Crystal & Space group & System & Theory & Remark & Strain normal to the (001) plane [%] \\
\hline
epsilon-Ti$_{2}$N & - & +3.6% (001) biaxial strain & PBEsol & - & -1.489 \\
tetragonal NaZnAs & P4/nmm & -2.25% (001) biaxial strain & PBEsol & - & 1.429 \\
γ-TiAl & P4/mmm & -3% biaxial strain in the (001) plane & PBEsol & - & 3.162 \\
YGaN2 & P-4m2 & -2% biaxial strain in the (001) plane & PBEsol & - & 2.610 \\
zinc-blende GaAs & F-43m & +3% biaxial strain in the (001) plane & PBEsol & doubtful & -2.675 \\
tetragonal TiSb$_{2}$ & I4/mcm & +1% (001) biaxial strain & PBEsol & - & -0.821 \\
IrO2 & P42/mnm & +1.2% biaxial strain in the (001) plane & PBEsol & - & -0.786 \\
tetragonal ScGaAl$_{2}$N$_{4}$ & P-42m & +1.2% (001) biaxial strain & PBEsol & - & -1.540 \\
tetragonal MgZnO$_{2}$ & P4/mmm & -1.2% (001) biaxial strain & PBEsol & - & 1.090 \\
tetragonal GeO$_{2}$ & - & +0.5% (001) biaxial strain & PBEsol & - & -0.306 \\
tetragonal B$_{2}$AsSb & P-4m2 & -0.75% (001) biaxial strain & PBEsol & - & 0.434 \\
tetragonal Cd$_{2}$SSe & P-4m2 & -2.4% (001) biaxial strain & PBEsol & - & 3.429 \\
B11 TiAg & - & +3% (001) biaxial strain & PBEsol & - & -3.689 \\
tetragonal Ti$_{2}$Cd & I4/mmm & -0.8% (001) biaxial strain & PBEsol & - & 0.764 \\
tetragonal B$_{3}$N$_{2}$As & I-4m2 & -0.8% (001) biaxial strain & PBEsol & - & 0.396 \\
InAl2N3 & I-4m2 & -1.5% biaxial strain in the (001) plane & PBEsol & - & 1.810 \\